Calculated properties

crystal	symmetry	case	functional	median free path (heat carriers) [nm]	median speed (heat carriers) [km/s]	median lifetime (heat carriers) [ps]
tetragonal ordered Mg0.4Zn0.6Se0.2S0.8	I-4m2	at 600 K	r²SCAN	45	2.5	18
monoclinic Zr2USr3N6	C2/m	at 600 K	r²SCAN	19	3.2	5.4
ZnSnAs2	R3m	at 300 K	r2SCAN+rVV10	180	2.2	85
tetragonal Nb3Si2	P4/mbm	at 300 K	r²SCAN	82	3.1	29